Calculated properties

With r2SCAN, we obtain for Au2CuIn in No. 139 a density of states within about 0.2 eV of the Fermi energy of 0.264 states/eV per atom, a Fermi-surface average of v_F of 13.95 10⁵ m/s, a directionally averaged bare plasma frequency of 8.966 eV, a basal-plane Drude plasma energy ħω_p of 8.754 eV, a c-axis unscreened plasma energy of 9.377 eV and an orientation-averaged ρλ product of 8.509 10⁻¹⁶ Ω m².
With HSEsol, we obtain for NbWVC3 in No. 8 a density of states within about 0.2 eV of the Fermi energy of 0.379 states/eV per atom.
Calculations on HfZr2N in C2 (+1% uniaxial strain along [100], other dimensions held) with PBEsol yield a density of states within about 0.2 eV of the Fermi energy of 0.595 states/eV per atom, a strain-induced change in total energy of 1.265 meV atom⁻¹ and a σ_uniaxial (tensile > 0) of 2.341 GPa.
With optB88-vdW, we obtain for MgZrZn in P4/nmm (+1.2% biaxial strain in the (001) plane) a density of states within about 0.2 eV of the Fermi energy of 0.623 states/eV per atom.
Calculations on La2CdCu in No. 38 with SG4 yield a density of states within about 0.2 eV of the Fermi energy of 1.101 states/eV per atom and a Fermi-surface average of v_F of 2.453 10⁵ m/s.
Calculations on PbGe5Si2 in Pmm2 with r2SCAN yield a density of states within about 0.2 eV of the Fermi energy of 0.015 states/eV per atom.
With BEEF-vdW, we obtain for Ga3AlN3Sb in Cm (+1.2% biaxial strain in the (001) plane) a density of states within about 0.2 eV of the Fermi energy of 0.050 states/eV per atom, a strain-induced change in total energy of 1.998 meV atom⁻¹ and a ⟨σ_∥⟩ (tension positive) of 1.758 GPa.
With PBEsol, we obtain for ScMnAsO in No. 129 ((001)-plane biaxial strain: +1%) a density of states within about 0.2 eV of the Fermi energy of 0.369 states/eV per atom, a spin polarization near the Fermi level of -43.61 %, a max. atomic spin moment m_s of 1.695 Bohr magnetons, a strain-induced change in total energy of 1.848 meV atom⁻¹ and a ⟨σ_∥⟩ (tension positive) of 1.951 GPa.